Simulation summary

| formula | functional | remark | n-type barrier height [eV] | p-type barrier height [eV] |
|---|---|---|---|---|
| Si(110)/PdGa5 interface | r2SCAN with HSE06 band edges | this method failed its lab check | 0.75 | 0.37 |
| AlN(0001)/Pd3P interface | r2SCAN with HSE06 band edges | this method failed its lab check | 2.75 | 2.86 |
| C49-TiSi2 on Si(001), with segregated Be | r2SCAN with HSE06 band edges | this method failed its lab check | 0.67 | 0.45 |
| 6H-SiC(000-1)/ErPt2 interface | r2SCAN with HSE06 band edges | this method failed its lab check; 4f levels left out | 0.40 | 2.51 |